According to r2SCAN+rVV10, rhombohedral YFe3 [R-3m, rhombohedral] has a cohesive energy of 4.76 eV per atom.
According to r2SCAN+rVV10, Heusler Fe2MnSi has a cohesive energy of 4.74 eV per atom.
According to r²SCAN, monoclinic KYbSiS4 [P21, monoclinic] has a cohesive energy of 4.27 eV per atom.
In the lab, BaF2 (Fm-3m) shows a cohesive energy of 367.4 kcal/mol, or 5.311 eV per atom. At the RPA level, cubic BaF2 (using the r²SCAN-relaxed structure) shows a cohesive energy of 5.21 eV per atom.
According to r²SCAN, monoclinic Na2Ti3O7 [P21/m, monoclinic] has a cohesive energy of 6.03 eV per atom.
At the r2SCAN+rVV10 level, Co4Nb2O9 [P-3c1] shows a cohesive energy of 5.94 eV per atom.
At the r²SCAN level, chalcopyrite ZnSiAs2 [I-42d] shows a cohesive energy of 3.25 eV per atom.
According to r2SCAN+rVV10, rhombohedral RbTi2(PO4)3 [R-3c, rhombohedral] has a cohesive energy of 5.91 eV per atom.